Formula & Space group & System & Functional & Remark & Result & lab value \\
\hline
La$_{3}$ScO$_{6}$ & P3m1 & - & MACE-MPA-0 (machine-learned potential) & - & mean atomic volume 15.3 Å3/atom & - \\
Bi$_{2}$O$_{2}$Te & I4/mmm & - & DFT (PBEsol) & - & incompressibility 81 GPa & - \\
AuAgSc$_{2}$ & Fm$\bar{3}$m & - & DFT (r2SCAN) & doubtful: it includes the strain energy of another functional's geometry & ΔH$_{f}$ -0.61 eV per atom & - \\
Hf$_{2}$Au & I4/mmm & +4.5% equibiaxial strain in (001) & PET-OMat-S (machine-learned potential) & - & lowest optical phonon frequency at Γ (imaginary shown as negative) 81.71 cm^-1 & - \\
BaSb$_{2}$ & Cmmm & - & PET-OMat-S (machine-learned potential) & - & ΔH$_{f}$ -0.63 eV per atom & - \\
WC2 & P6222 & - & PET-OMat-S (machine-learned potential) & - & mean atomic volume 8.9 Å3/atom & - \\
CoNi2Cu & I-4m2 & - & PET-OMat-S (machine-learned potential) & - & incompressibility 184 GPa & - \\
SnSiGe$_{2}$ & I$\bar{4}$2d & - & DFT (PBE) & - & unit cell dimension a 5.907 Å; unit-cell parameter c 11.72 Å; mass per unit volume 4.745 g/cc; mean nearest-neighbour distance 2.499 Å; shortest Ge–neighbor distance in the first coordination shell 2.442 Å; longest Ge–X distance (X = first-shell neighbor) 2.669 Å & - \\
MnS$_{2}$ & Pnnm & +3% equibiaxial strain in (001) & DFT (PBE) & - & net spin moment 0.00 μB/atom & - \\
cubic Ba2BiTaO6 & Fm-3m & - & DFT (PBEsol) & - & mean atomic volume 15.8 Å3/atom & - \\
CdZnTe2 & P3m1 & at 3 GPa & PET-OMat-S+D3(BJ) (machine-learned potential) & without LO-TO splitting & highest phonon wavenumber at q = 0 (without LO–TO splitting) 197 cm^-1 & - \\
olivine Mg$_{2}$SiO$_{4}$ & - & uniaxially strained by +1.6% along [100] & HSE06@PBE & - & calculated VBM–CBM gap 6.70 eV & unstrained Mg2SiO4 (forsterite, Pnma): band gap 8.8 eV (298 K, approximate value) \\
CsIF2 & R-3m & - & PBE0 & - & calculated VBM–CBM gap 4.70 eV & - \\
TaW$_{3}$Ag & Cm & P = 7.5 GPa & SCAN & - & calculated VBM–CBM gap 0.00 eV & - \\
BiIn$_{2}$GaS$_{6}$ & R3 & - & SevenNet-0 (machine-learned potential) & - & polycrystalline shear modulus in the Voigt-Reuss-Hill approximation 15.33 GPa; aggregate Young's modulus Y (VRH) 42.72 GPa; elastic tensor component C$_{11}$ 97.98 GPa; elastic tensor component C$_{12}$ 65.93 GPa; elastic tensor component C$_{13}$ 48.03 GPa; elastic tensor component C$_{33}$ 87.43 GPa & - \\
InBSb$_{2}$ & P$\bar{4}$m2 & uniaxially strained by -1.5% along [001] & PET-OMat-S (machine-learned potential) & - & elastic strain energy 1.590 meV per atom; uniaxial stress (tension positive) -1.133 GPa & - \\
AuInTeSe & R3m & - & revPBE & - & ΔH$_{f}$ -0.14 eV per atom & - \\
W$_{2}$Mo$_{2}$Se$_{7}$Te & P3m1 & +1% equibiaxial strain in (0001) & HSE06@PBE & - & calculated VBM–CBM gap 1.02 eV & - \\
Hf$_{4}$C$_{3}$N & Cmmm & +3% strain along [100], no Poisson relaxation & DFT (PBEsol) & - & mean density of states in a window of roughly ±0.2 eV centred on E$_{F}$ 0.170 states/eV per atom; uniaxial stress (tension positive) 14.62 GPa & - \\
TaWMo$_{2}$S$_{8}$ & Imm2 & +1.2% equibiaxial strain in (010) & optB88-vdW & - & mean density of states in a window of roughly ±0.4 eV centred on E$_{F}$ 0.208 states/eV per atom & - \\
CuAl3 & Pm-3m & - & MACE-MPA-0 (machine-learned potential) & - & incompressibility 91 GPa & - \\
MnAgRb$_2$F$_6$ & Fm-3m & +1.6% uniaxial strain along [111], other dimensions held & DFT (PBEsol) & - & net spin moment 0.40 μB/atom & - \\
LuTaPtZn & P4mm & - & DFT (PBEsol) & - & mean atomic volume 17.8 Å3/atom & - \\
Mg$_{2}$SnSiO$_{6}$ & R3 & uniaxially strained by +1.5% along [0001] & DFT (PBEsol) & - & direction-averaged hole mass m$_{h}$ (harmonic mean) 2.207 m_0; elastic strain energy 1.495 meV per atom; uniaxial stress (tension positive) 3.527 GPa & - \\